First-principles data

## diamond (carbon), complex of sulfur on a lattice site and beryllium on a lattice site (S_C–Be_C), charge -1, spin 1/2, about Cs symmetry, nucleus: S with 3 C at 1.70 to 1.78 Å and 1 Be at 1.76 Å, part of the defect and with the most spin
r2SCAN on HSE06 geometries results
remark: the isotropic part lacks core polarization
isotropic ³³S hyperfine coupling a: 23.3 MHz
axial ³³S hyperfine coupling b (A∥ = a + 2b): 23.7 MHz

## α-quartz SiO2 (space group P3221), Ga on Si's site next to S on O's site, charge +2, spin 1/2, about C1 symmetry, nucleus: S with 1 O at 1.58 Å and 1 Si at 2.35 Å, part of the defect and with the most spin
HSE06 results
remark: the isotropic part lacks core polarization
isotropic ³³S hyperfine coupling a: 36.2 MHz
axial ³³S hyperfine coupling b (A∥ = a + 2b): 80.1 MHz

## m-hafnium oxide, complex of an oxygen vacancy and substitutional sulfur on the oxygen site (V_O–S_O), charge +1, spin 1/2, on the O site with 3 Hf at a mean 2.08 Å and the O site with 3 Hf at a mean 2.08 Å, about C1 symmetry, nucleus: S with 4 Hf at 2.37 to 2.94 Å, part of the defect, 3.82 Å from the atom with the most spin
r2SCAN on HSE06 geometries results
remark: the isotropic part lacks core polarization
isotropic ³³S hyperfine coupling a: 36.8 MHz
axial ³³S hyperfine coupling b (A∥ = a + 2b): 3.13 MHz